DFT results

Compound & System & Functional & Remark & Minimum segregation energy over all sites, relative to the most stable bulk Mo site (negative if bound) [eV] \\
\hline
C solute at the bcc Mo Σ3 (110) twist boundary & 1.19 solute atoms per nm² & RPBE & the same calculation in r2SCAN missed its lab check & -1.17 \\